crystal & symmetry & system & method & remark & result & experiment \\
\hline
CoSbS & P213 & N substituting for S, 1 in 8 & rSCAN & - & calculated widest DOS gap near the Fermi level EF 0.635 eV; calculated HOMO-LUMO energy gap ΔEHL 0.000 eV & undoped CoSbS (phase not stated): band gap 0.69 eV (from high-temperature resistivity, resistivity Arrhenius fit) \\
(1 1 0)-oriented Fe₄Ni surface & I4/m, No. 87 & 4.4 Å film & PBEsol & - & calculated energy band gap 0.00 eV & - \\
Pb₂Si₃Ge₅ & Cm, No. 8 & - & PBE & - & mass per unit volume 5.524 g/cc; average nearest-neighbor distance 2.494 Å; unit-cell parameter a 13.82 Å; b lattice parameter 4.143 Å; c 10.32 Å; lattice parameter β (conventional cell) 118.7 deg & - \\
KMgAs & P4/nmm, No. 129 & - & r²SCAN & - & average volume per atom 26.7 Å3/atom & - \\
MgAl₂ & P3̄m1, No. 164 & neutral magnesium-site vacancy (V_Mg), 24-atom cell & LDA & - & near-Fermi-level density of states (DOS, window half-width ≈ 0.4 eV) 0.427 states/eV per atom & - \\
(0 0 1)-oriented copper diphosphide surface & P2₁/c, No. 14 & 6.8 Å film & PBE & - & work function 5.30 eV & - \\
LaAu & Pm-3m & - & PET-MAD-S 1.6 (machine-learned potential) & - & E_form -0.81 eV per atom & - \\
AgBiPCl & R3m, No. 160 & - & PBEsol+D3 & doubtful & electron effective mass m* 0.45 m₀ & - \\